Computed values

Q: What does r2SCAN+D3(BJ)-ATM give for Ge$_{2}$H$_{6}$O$_{2}$S [Cmcm, no. 63]?
A: The directional harmonic mean hole mass ⟨1/m$_{h}$*⟩⁻¹ is 1.467 m0.